Computed values

According to HSE06, Cu2MgSiS3Te (Cm) has a formation enthalpy of -0.71 eV/atom.